Crystal	Space group	Case	Functional	Remark	Result
hydroxyl-covered anatase TiO$_2$(001) with a terminal OH density of 4.7 × 10¹⁴ cm⁻²	-	surface Ti atom (bonded to 5 O, and to O of the adsorbate; 1.3 Å below the adsorbate-free surface's top heavy atom) beside the adsorbed product of the step O-TiI3* + H2O → O-TiI2(OH)* + HI (earlier: TiI4 binds at O-H and loses I as HI), 0.78 nm⁻² coverage	PBEsol ΔSCF on r2SCAN+rVV10 geometries	its lab check passed, but had no case like this; the real surface's full reconstruction is left out; its calibration, in a metal, may not carry over; the product may have lower forms; less sure, as electrons probably drifted into a level that the hole pulls down; less sure for a transition metal in a compound	Ti 2p3/2 core ionization energy (relative to the vacuum level of the surface with no adsorbate, calibrated using one experimental peak) 462.86 eV
a shorted capacitor of polar (Pca21) Hf0.5Zr0.5O2 (001) between Si-ended CoSi2(001) electrodes	-	8 cation planes thick, ordered alloy, fluorite-type CoSi2 strained to fit the film, abrupt single-domain model, polarization counted from cubic fluorite, with 1/2 O added for each outermost cation at its top interface, at the top electrode	LDA on r2SCAN+rVV10 geometries	the same calculation in r2SCAN+rVV10 missed its lab check; the electrode is strained by up to 5.1%; includes any change in the interface's bonding	change in electron Schottky barrier height on polarization reversal (P away from minus toward the electrode) 1.30 eV
wurtzite gallium mononitride	-	Sc–B complex (ScGa–BGa), charge 0, Cs symmetry, local vibrational mode: the 3rd highest of 6, mostly of atoms other than the defect's B, in a phonon gap	r2SCAN	-	fraction of the mode's kinetic energy on one N atom 1.75 Å from the defect B atom 0.41; fraction of the mode's kinetic energy on one N atom 1.65 Å from the defect B atom 0.15; fraction of the mode's kinetic energy on one N atom 1.64 Å from the defect B atom 0.15; kinetic energy distribution (KED) fraction for the B atom in the defect 0.07; fraction of the mode's kinetic energy on a nearby Sc atom 0.03; fraction of the mode's kinetic energy on one N atom 1.61 Å from the defect B atom 0.02
ZB indium monophosphide	-	In on the P site (InP), lowest formation energy configuration for each q	r2SCAN	the spin is unsure	minimum principal component of the elastic dipole tensor for q = 0 (positive = expansive) 5.7 eV; middle principal value of the elastic dipole tensor P$_{ij}$ at q = 0 (positive = expands the crystal) 6.9 eV; maximum eigenvalue of the elastic dipole tensor P$_{ij}$ for q = 0 (positive = expansive) 11.5 eV
tetragonal lead titanium oxide	-	interstitial Pt atom (Pt$_{i}$)	HSE06	this charge state isn't settled	nearest-neighbour distance d$_{NN}$ of Pt (neighbour: O), charge +4 2.01 Å; nearest-neighbour distance d$_{NN}$ of Pt (neighbour: O), charge +2 2.00 Å
amorphous gallium-zinc oxide (1:2 Ga:Zn)	-	O atom (of a hydroxyl; neighbours Ga at 1.88 Å (which has 4 O), Zn at 1.98 Å (4 O); H at 1.037 Å; 1.04 Å from the defect) at interstitial H (charge +1; as a hydroxyl; nearest metals Ga at 2.3 Å, Zn at 2.4 Å, Ga at 2.4 Å, Ga at 2.6 Å and Zn at 2.7 Å), 1 eV line broadening, absolute energy scale set by the measured peak of ZnO	r2SCAN with a full core hole	such values missed their lab check; a learned potential made the glass	E$_{onset}$ (O K-edge, σ = 0.25 Mb) 533.64 eV; centroid energy of the O K-edge absorption spectrum between 528 and 548 eV 539.65 eV; energy position of peak 1 of 3 in the O K-edge X-ray absorption near-edge structure 535.9 eV; O K-edge photoabsorption peak location (no. 2 of 3) 539.8 eV; position of the 3rd of 3 oxygen K-edge X-ray absorption peaks 545.4 eV
interstitial H atom near the interface of a GeO$_2$ layer on Ge(001)	-	0.1 Å into the Ge from interface 2, bonded to 1 O at charge +1, bonded to 1 O at charge -1, Fermi level at the VBM of Ge, against H2 molecules	r2SCAN	one site in one model; not checked against measurements	ΔE$_f$, charge state +1 0.17 eV
unsupported (010) thin film of β-phase (C2/m) Ga$_2$O$_3$ with a thickness of 7 cation layers	-	indices based on a 12.2 × 3.0 × 5.8 Å unit cell, bare surfaces	one-shot HSE06 on r2SCAN+rVV10 orbitals and geometries	this method missed its lab check; the k-mesh can miss a band edge	ionisation potential from the bulk valence band maximum averaged over the two faces 9.31 eV
hexagonal vanadium(III) nitride	P$\bar{6}$m2, hexagonal	vacancy-mediated migration of Nb, on the V sublattice, in a pair with one V vacancy	r2SCAN	-	net Bader charge of the Nb atom in the transition state 1.90 e; μ(Nb) at the transition state 0.01 Bohr magnetons; transition-state relaxation volume 6.0 Å^3; nearest niobium-nitrogen distance at the transition state 2.09 Å; nearest niobium-vanadium distance at the transition state 2.66 Å
F-terminated amorphous HfO$_2$ (6.7 F nm⁻²)	-	surface Hf atom (bonded to 3 O and 3 F, and to Cl of the adsorbate; 2.7 Å below the adsorbate-free surface's top heavy atom) beside intact adsorbed AlCl3, 0.84 nm⁻² coverage	r2SCAN+rVV10	one small patch, and a learned potential made the glass; the surface is metastable, as it has a lower form	shortest Hf–O bond length 1.95 Å; largest bond length d(Hf–O) 2.03 Å; shortest Hf–F bond length 2.19 Å; largest bond length d(Hf–F) 2.22 Å; distance from surface Hf to the bonded Cl atom of the adsorbate 2.77 Å
gas-phase proton-transfer reaction TiCl$_3$F + HF → TiCl$_2$F$_2$ + HCl	-	-	PW6B95-D3(BJ)//ωB97X-D3(BJ)	the same calculation in ωB97M-V missed its lab check on activation energies	enthalpic barrier at 298 K from infinitely separated reactants along the singlet reaction path 29.3 kJ/mol
N vacancy near the interface of pseudomorphic Al$_{0.5}$Ga$_{0.5}$N on GaN(0001)	-	depth 0.9 Å in GaN, interface 2 = N-polar (000$\bar{1}$) GaN meeting Al$_{0.5}$Ga$_{0.5}$N, 1 Al + 3 Ga nearest neighbours	r2SCAN	one site in one model; the same calculation in HSE06 missed its lab check	effective Hubbard correlation energy U of the defect at charge +2 -0.14 eV; effective Hubbard correlation energy U of the defect at charge +1 2.62 eV; effective Hubbard correlation energy U of the defect at charge 0 0.26 eV
amorphous HfO2 on amorphous InGaZnO4	-	O atom (bonded to 2 Zn at 1.87 to 2.12 Å, 1 Ga at 1.90 Å and 1 In at 2.29 Å; 4.5 Å from the defect's centre; 1.4 Å into the amorphous InGaZnO4 from the interface) at an O vacancy (charge +2; 2.4 Å into the amorphous InGaZnO4 from the interface) in a stack	r2SCAN ΔSCF on HSE06 geometries	atoms' shifts narrowly missed their lab check; one small model of the interface; includes a wider rearrangement of the stack; atoms move off their sites	O 1s core-level shift relative to the same atom in the defect-free structure 0.81 eV
cubic gallium(III) antimonide	F$\bar{4}$3m, cubic	pulled along [111] under a steady isostatic pressure of 8 GPa, otherwise free to deform, stress and strain zeroed after pressurization	r2SCAN	-	frequency of the softest non-translational phonon mode in a small supercell under 17.5% tensile strain (negative values denote imaginary modes) 0.86 THz
diamond cubic elemental silicon	Fd$\bar{3}$m, cubic	Si interstitial (Si$_{i}$), net magnetization 1 μB (q = +1), 0 μB (q = 0), metastable geometry for q = 0	HISS	one charge is never the lowest (negative U); this method missed its lab check	charge-state transition level (1+/0) referenced to the VBM 0.93 eV; charge-state transition level (1+/0) under the CBM 0.49 eV
Aurivillius-phase strontium bismuth tantalum oxide	Cmc2$_1$, orthorhombic	interstitial B atom (B$_{i}$)	r2SCAN	-	nearest-neighbour distance d$_{NN}$ of B (neighbour: O), charge +3 1.35 Å; nearest-neighbour distance d$_{NN}$ of B (neighbour: O), charge +1 1.46 Å
Ru(0001) (clean surface)	-	ordered monolayer of the phosphonic acid C18H39O3P (R-PO(OH)2 → RPO3H* + ½ H2, R = octadecyl), areal density 3.97 nm⁻², 1-molecule supercell	optB88-vdW on rev-vdW-DF2 geometries	not checked against measurements; noisy by about 0.05 eV	substrate workfunction (WF) before SAM deposition 5.32 eV
cubic magnesium monoxide	Fm$\bar{3}$m, cubic	H–Ti complex (H$_{i}$–Ti$_{Mg}$), lowest formation energy configuration for each q	r2SCAN	the supercell may bias an open shell's anisotropy; not checked against measurements	slope of defect formation energy vs. (001) biaxial tensile strain, charge state -1, Fermi level at VBM -182 meV/%; rate of change of the formation energy with uniaxial-stress tensile strain along [110], q = -1, Fermi energy at the valence band edge, lowest value over orientations -94 meV/%; upper limit over orientations of the formation energy vs. tensile strain slope, uniaxial stress along [110], charge -1, Fermi energy at the valence band edge -79 meV/%
amorphous indium gallium zinc oxide with an atomic ratio of In:Ga:Zn = 1:4:1	-	Ga atom (bonded to 5 O; 2.87 Å from the defect) at interstitial H (charge -1; as H on metal; nearest metals Zn at 1.8 Å, In at 1.9 Å, Ga at 2.9 Å, Zn at 2.9 Å and In at 3.1 Å)	HSE06 on r2SCAN geometries	such values missed their lab check; a learned potential made the glass; usually not the lowest form at this charge	gallium-71 quadrupolar coupling C_Q 22.4 MHz
fluorine-terminated m-HfO$_2$($\bar{1}$11) with a F surface density of 18.3 nm⁻²	-	reaction Hf(hfac)3* + F* + Hhfac(g) → Hf(hfac)4* + HF(g) at a top Hf atom (originally bonded to 6 F; already out on the surface, 6.3 Å from its lattice site), on a reconstructed surface, cell area 1.31 nm²	RPBE//r2SCAN+rVV10	not checked against measurements; crowded by its periodic images; the surface has many rebuilt forms, and lower ones may exist; the surface is metastable, as it has a lower form	ligand-uptake reaction energy 1.35 eV
bare NiSi(010), in the setting Pnma, whose b is the shortest axis	-	surface Ni atom (bonded to 4 Si, and to C and Co of the adsorbate; 0.1 Å above the adsorbate-free surface's top heavy atom) beside intact adsorbed CoCp(CO)2, coverage 0.89 per nm²	r2SCAN+rVV10	the thin slab distorts; the surface is metastable, as it has a lower form; partly dissociated, with a bond stretched by over 18%	shortest Ni–Si bond length 2.26 Å; largest bond length d(Ni–Si) 2.33 Å; distance from surface Ni to the bonded C atom of the adsorbate 2.07 Å; distance from surface Ni to the bonded Co atom of the adsorbate 2.50 Å
reaction SiH3CH3* → SiH2CH3* + H* on Si-terminated IrSi(011) (axes b < a < c) precovered with 8.9 CH3 per nm²	-	slab cell with a surface area of 1.57 nm²	harmonic transition-state theory on rev-vdW-DF2	this method missed its lab check on clean surfaces' barriers; the layer has a lower arrangement that the search missed; counts from the reactant's rearranged layer; the top may be too high, as its layer is in a higher form than the reactant's	log10(k$_{rev}$/s⁻¹) at 300 °C, per site at unit coverages -11.6; decadic logarithm of the reactive sticking coefficient at 300 °C in the absence of blocking by the layer -19.8
α-quartz SiO2	P3221	Al on Si's site next to S on O's site, charge 0, spin 1/2, about C1 symmetry, nucleus: Al with 3 O at 1.69 to 1.71 Å and 1 S at 2.33 Å, part of the defect, 2.33 Å from the atom with the most spin	r2SCAN on HSE06 geometries	-	²⁷Al nuclear quadrupole coupling constant (NQCC) 19.0 MHz; net spin within the atom's Voronoi cell -0.008 electrons
reactant complex of the gas-phase ligand exchange Ti(N(CH3)2)4 + SiH2Cl2 → TiH(N(CH3)2)3 + SiHCl2N(CH3)2	-	in the singlet electronic state	ωB97X-D3(BJ)	-	d(Si–N) for the bond formed by the reaction 1.81 Å; MBO of the Si–N bond that forms in the reaction 0.84
interstitial oxygen near the interface between amorphous SiO$_2$ and amorphous InGaZnO$_4$ in model 2	-	z = 1.1 Å into a-SiO$_2$ (z = 0 at interface 2), bonding neighbors: q = +1, 1 In + 1 O, and q = -2, 3 In	HISS	one site in one model; includes a wider rearrangement of the stack; the defect moves or rebonds away from this site; not converged with the cell's size; its depth differs with its charge; the same calculation in HSE06 missed its lab check	effective Hubbard correlation energy U of the defect at charge 0 1.00 eV
amorphous In-Ga-Zn oxide (In:Ga:Zn = 2:3:1)	-	Ga atom (bonded to 4 O at 1.83 to 1.89 Å), defect-free, quenched sample 4	HSE06 on r2SCAN geometries	such values missed their lab check; a learned potential made the glass	gallium-71 quadrupolar coupling C_Q 12.0 MHz
hexagonal tantalum diboride	P6/mmm, hexagonal	vacancy-mediated migration of Hf, substitutional on the Ta site, paired with V_Ta	optB86b-vdW on r2SCAN geometries	not checked against measurements; activation energies built on it missed their lab check	migration energy in the (001) plane 6.36 eV; upper bound on the migration barrier for three-dimensional diffusion 9.11 eV; highest saddle-point energy for solute jumps, relative to the most stable solute–vacancy pair 6.36 eV
α-AlF3(01-12) at its fivefold site	-	ligand transfer F* + AlCl(CH3)2 → Cl* + AlF(CH3)2, which hands Cl to a top Al atom (originally bonded to 5 F; already with 2 Cl in place of as many F), 1.92 nm² cell	rev-vdW-DF2//r2SCAN+rVV10	r2SCAN+rVV10 missed its lab check on barriers; a higher saddle may lie on the way; a lower path may exist; other bonds change too; the barrier may be largely the molecule's release from another site; the ligand ends on another atom	overall activation barrier including product desorption (maximum energy increase from any state to a subsequent one) 2.45 eV
cubic ruthenium monosilicide	Pm$\bar{3}$m, cubic	vacancy-mediated migration of Fe, substitutional on the Si site, paired with V_Si	RPBE on r2SCAN geometries	not checked against measurements; activation energies built on it missed their lab check	3D migration barrier 2.81 eV; highest saddle-point energy for solute jumps, relative to the most stable solute–vacancy pair 2.81 eV
diffusion of the pair of substitutional Mn and a vacancy on Al sites along the Σ3 (112)[1-10] symmetric tilt grain boundary in L12 Al3Sc	-	-	RPBE	not checked against measurements	migration barrier along [1$\bar{1}$0] 1.36 eV; migration barrier along [11$\bar{1}$] 1.00 eV; migration barrier along the easiest direction, referenced to bulk -0.07 eV; migration barrier in the easiest direction minus the bulk's, plus the segregation energy -0.45 eV
3C-carborundum	F$\bar{4}$3m, cubic	Mn-for-Si substitution (MnSi), 3C, charge state +1, total spin 1, close to Td	PBEsol on HSE06 geometries	may be spin-contaminated	spin population summed over all C atoms -0.20 electrons; spin population summed over all Mn atoms 2.04 electrons; spin population summed over all Si atoms 0.16 electrons
the reaction TaBr5* → TaBr4* + Br* on Si-terminated TaSi2(10-12) precovered with 13.8 H per nm²	-	1.53 nm² cell	harmonic transition-state theory on RPBE//rev-vdW-DF2	any barrier to entering the layer is left out; may be too fast, as any rise to the separated fragments isn't counted	decadic logarithm of the reactive sticking coefficient at 300 °C in the absence of blocking by the layer -13.3